According to r²SCAN+rVV10, a restructured, hydroxylated h-La2O3(0001) surface bearing OH, after uptake of 3.3 HF molecules per nm² (surface area of 1.20 nm² per cell) (remark: a rebuilt layer, which a real surface needn't reach; from a provisional projection) has an average ICOHP of the F-La bonds for added F coordinated to 2 La of -2.98 eV and an ICOBI-derived mean bond order of F–La bonds formed by added F having 2 La in the first coordination shell of 0.35.